* amorphous InGaZnO4, O atom (neighbours Ga at 1.86 Å (which has 4 O), Zn at 1.99 Å (4 O), In at 2.14 Å (6 O); 2.71 Å from the defect) at an O vacancy (charge 0; the missing O was bonded to 3 In and 1 Zn; nearest metals In at 1.5 Å, In at 2.0 Å, In at 2.4 Å, Zn at 2.5 Å and Zn at 3.1 Å), 1 eV broadening, energy scale calibrated to ZnO's measured peak: r2SCAN with a full core hole (remark: not checked against measurements; a learned potential made the glass) cross section at the 1st of 2 maxima in the O K-edge NEXAFS spectrum 1.11 Mb, O K-edge XAS peak cross-section (peak 2 of 2) 0.66 Mb
* a-InGaZnO (In:Ga:Zn = 4:2:3), O atom (neighbours In at 2.10 Å (which has 6 O), In at 2.11 Å (6 O), In at 2.17 Å (6 O), Zn at 2.34 Å (5 O)), defect-free, quenched sample 2, 1 eV broadening, energy scale calibrated to ZnO's measured peak: r2SCAN with half a core hole (remark: not checked against measurements; a learned potential made the glass) cross section at the 1st of 3 maxima in the O K-edge NEXAFS spectrum 1.06 Mb, O K-edge XAS peak cross-section (peak 2 of 3) 1.03 Mb, O K-edge XANES peak cross-section (peak 3 of 3) 0.37 Mb
* a-InGaZnO (In:Ga:Zn = 3:1:1), O atom (neighbours Ga at 1.91 Å (which has 4 O), In at 2.16 Å (5 O), In at 2.18 Å (6 O), In at 2.33 Å (6 O); 2.5 Å from the defect) at an O vacancy (charge 0; the missing O was bonded to 3 In and 1 Ga; nearest metals In at 2.1 Å, In at 2.1 Å, Ga at 2.2 Å, In at 2.4 Å and In at 2.6 Å), 1 eV broadening, energy scale calibrated to ZnO's measured peak: LAK with a full core hole on r2SCAN geometries (remark: not checked against measurements; a learned potential made the glass; it may ionize in a larger cell) cross section at the 1st of 4 maxima in the O K-edge NEXAFS spectrum 1.01 Mb, O K-edge XAS peak cross-section (peak 2 of 4) 0.79 Mb, O K-edge XANES peak cross-section (peak 3 of 4) 0.64 Mb, absolute height of the 4th of 4 oxygen K-edge XAS peaks 0.37 Mb
* a-InGaZnO (In:Ga:Zn = 3:1:2), O atom (neighbours Zn at 1.94 Å (which has 3 O), Zn at 1.97 Å (4 O), Zn at 1.99 Å (4 O), Zn at 2.00 Å (4 O); 3.18 Å from the defect) at an O vacancy (charge 0; the missing O was bonded to 1 In, 1 Ga and 2 Zn; nearest metals Ga at 1.8 Å, Zn at 1.9 Å, Zn at 2.4 Å, In at 2.5 Å and In at 3.4 Å), 1 eV broadening, energy scale calibrated to ZnO's measured peak: LAK with a full core hole on r2SCAN geometries (remark: not checked against measurements; a learned potential made the glass) cross section at the 1st of 2 maxima in the O K-edge NEXAFS spectrum 1.21 Mb, O K-edge XAS peak cross-section (peak 2 of 2) 0.58 Mb
* amorphous Ga₂O₃, O atom (neighbours Ga at 1.87 Å (which has 4 O), Ga at 1.89 Å (4 O), Ga at 1.90 Å (5 O); 2.65 Å from the defect) at an O vacancy (charge 0; the missing O was bonded to 3 Ga; nearest metals Ga at 1.5 Å, Ga at 1.6 Å, Ga at 2.5 Å, Ga at 3.3 Å and Ga at 3.3 Å), 1 eV broadening, energy scale calibrated to ZnO's measured peak: r2SCAN with half a core hole (remark: not checked against measurements; a learned potential made the glass) cross section at the 1st of 3 maxima in the O K-edge NEXAFS spectrum 1.49 Mb, O K-edge XAS peak cross-section (peak 2 of 3) 0.84 Mb, O K-edge XANES peak cross-section (peak 3 of 3) 0.90 Mb
* amorphous In2O3, O atom (neighbours In at 2.05 Å (which has 6 O), In at 2.07 Å (5 O), In at 2.11 Å (6 O)), defect-free, quenched sample 1, 1 eV broadening, energy scale calibrated to ZnO's measured peak: r2SCAN with half a core hole (remark: not checked against measurements; a learned potential made the glass) cross section at the 1st of 3 maxima in the O K-edge NEXAFS spectrum 1.10 Mb, O K-edge XAS peak cross-section (peak 2 of 3) 1.10 Mb, O K-edge XANES peak cross-section (peak 3 of 3) 0.38 Mb
* a-InGaZnO (In:Ga:Zn = 4:1:1), O atom (neighbours In at 2.06 Å (which has 6 O), In at 2.07 Å (5 O), In at 2.18 Å (6 O)), defect-free, quenched sample 1, 1 eV broadening, energy scale calibrated to ZnO's measured peak: LAK with a full core hole on r2SCAN geometries (remark: not checked against measurements; a learned potential made the glass) cross section at the 1st of 3 maxima in the O K-edge NEXAFS spectrum 0.99 Mb, O K-edge XAS peak cross-section (peak 2 of 3) 0.67 Mb, O K-edge XANES peak cross-section (peak 3 of 3) 0.50 Mb
* a-InGaZnO (In:Ga:Zn = 2:1:1), O atom (neighbours In at 2.01 Å (which has 4 O), In at 2.09 Å (5 O), In at 2.12 Å (5 O)), defect-free, quenched sample 1, 1 eV broadening, energy scale calibrated to ZnO's measured peak: LAK with a full core hole on r2SCAN geometries (remark: not checked against measurements; a learned potential made the glass) cross section at the 1st of 3 maxima in the O K-edge NEXAFS spectrum 0.84 Mb, O K-edge XAS peak cross-section (peak 2 of 3) 0.72 Mb, O K-edge XANES peak cross-section (peak 3 of 3) 0.80 Mb
* a-InGaZnO (In:Ga:Zn = 1:3:2), O atom (neighbours Ga at 1.82 Å (which has 4 O), Zn at 1.98 Å (5 O), In at 2.05 Å (5 O)), defect-free, quenched sample 3, 1 eV broadening, energy scale calibrated to ZnO's measured peak: r2SCAN with half a core hole (remark: not checked against measurements; a learned potential made the glass) cross section at the 1st of 4 maxima in the O K-edge NEXAFS spectrum 1.27 Mb, O K-edge XAS peak cross-section (peak 2 of 4) 1.18 Mb, O K-edge XANES peak cross-section (peak 3 of 4) 0.57 Mb, absolute height of the 4th of 4 oxygen K-edge XAS peaks 0.50 Mb
* amorphous oxide of In and Ga in the atomic ratio 3:1, O atom (neighbours In at 2.15 Å (which has 5 O), In at 2.16 Å (5 O), In at 2.30 Å (6 O), In at 2.33 Å (6 O); 1.95 Å from the defect) at an O vacancy (charge +2; the missing O was bonded to 4 In; nearest metals In at 2.0 Å, In at 2.2 Å, In at 2.3 Å, In at 3.0 Å and Ga at 3.2 Å), 1 eV broadening, energy scale calibrated to ZnO's measured peak: LAK with a full core hole on r2SCAN geometries (remark: not checked against measurements; a learned potential made the glass) cross section at the 1st of 3 maxima in the O K-edge NEXAFS spectrum 1.11 Mb, O K-edge XAS peak cross-section (peak 2 of 3) 0.76 Mb, O K-edge XANES peak cross-section (peak 3 of 3) 0.41 Mb
* a-InGaZnO (In:Ga:Zn = 1:2:1), O atom (neighbours In at 2.07 Å (which has 6 O), In at 2.09 Å (6 O), In at 2.12 Å (5 O)), defect-free, quenched sample 1, 1 eV broadening, energy scale calibrated to ZnO's measured peak: r2SCAN with a full core hole (remark: not checked against measurements; a learned potential made the glass) cross section at the 1st of 3 maxima in the O K-edge NEXAFS spectrum 1.03 Mb, O K-edge XAS peak cross-section (peak 2 of 3) 0.84 Mb, O K-edge XANES peak cross-section (peak 3 of 3) 0.45 Mb
* a-InGaZnO (In:Ga:Zn = 1:1:4), O atom (of a hydroxyl; neighbours Ga at 1.99 Å (which has 5 O), Zn at 2.01 Å (4 O), Zn at 2.18 Å (5 O); H at 0.979 Å; 0.98 Å from the defect) at interstitial H (charge +1; as a hydroxyl; nearest metals Zn at 2.4 Å, Ga at 2.5 Å, Zn at 2.7 Å, Zn at 2.7 Å and Zn at 2.7 Å), 1 eV broadening, energy scale calibrated to ZnO's measured peak: r2SCAN with a full core hole (remark: not checked against measurements; a learned potential made the glass; includes a lasting rearrangement of the glass) cross section at the 1st of 2 maxima in the O K-edge NEXAFS spectrum 1.11 Mb, O K-edge XAS peak cross-section (peak 2 of 2) 1.27 Mb
* a-InGaZnO (In:Ga:Zn = 2:2:1), O atom (neighbours Ga at 1.81 Å (which has 4 O), Zn at 1.91 Å (4 O), In at 2.11 Å (6 O)), defect-free, quenched sample 3, 1 eV broadening, energy scale calibrated to ZnO's measured peak: LAK with a full core hole on r2SCAN geometries (remark: not checked against measurements; a learned potential made the glass) cross section at the 1st of 3 maxima in the O K-edge NEXAFS spectrum 1.00 Mb, O K-edge XAS peak cross-section (peak 2 of 3) 0.78 Mb, O K-edge XANES peak cross-section (peak 3 of 3) 0.58 Mb
* a-InGaZnO (In:Ga:Zn = 5:1:6), O atom (of a hydroxyl; neighbours Zn at 2.02 Å (which has 4 O), In at 2.13 Å (5 O), In at 2.52 Å (6 O); H at 1.014 Å; 1.01 Å from the defect) at interstitial H (charge +1; as a hydroxyl; nearest metals Zn at 2.5 Å, In at 2.5 Å, Ga at 2.6 Å, Zn at 2.7 Å and Zn at 3.0 Å), 1 eV broadening, energy scale calibrated to ZnO's measured peak: r2SCAN with a full core hole (remark: not checked against measurements; a learned potential made the glass; includes a lasting rearrangement of the glass) cross section at the 1st of 2 maxima in the O K-edge NEXAFS spectrum 0.58 Mb, O K-edge XAS peak cross-section (peak 2 of 2) 1.49 Mb
* amorphous In-Zn oxide (In:Zn = 1:3), mean spectrum of 8 random O atoms, defect-free, quenched sample 2, 1 eV broadening, energy scale calibrated to ZnO's measured peak: LAK with a full core hole on r2SCAN geometries (remark: not checked against measurements; a learned potential made the glass) cross section at the 1st of 2 maxima in the O K-edge NEXAFS spectrum 0.89 Mb, O K-edge XAS peak cross-section (peak 2 of 2) 0.76 Mb
* amorphous oxide of In and Ga in the atomic ratio 1:1, O atom (neighbours Ga at 1.82 Å (which has 5 O), In at 2.04 Å (6 O), In at 2.13 Å (6 O)), defect-free, quenched sample 2, rearranged to a lower form, 1 eV broadening, energy scale calibrated to ZnO's measured peak: r2SCAN with half a core hole (remark: not checked against measurements; a learned potential made the glass) cross section at the 1st of 2 maxima in the O K-edge NEXAFS spectrum 0.93 Mb, O K-edge XAS peak cross-section (peak 2 of 2) 1.20 Mb